Simulation summary

- Σ5 (001) twist bicrystal of bcc Mo with N at the interface, solute coverage of 1.01 nm⁻²: GGA-PBEsol (remark: the same calculation in r2SCAN missed its lab check) energy change on moving the solute from its most stable bulk Mo site to the most stable segregation site (negative if bound) -2.60 eV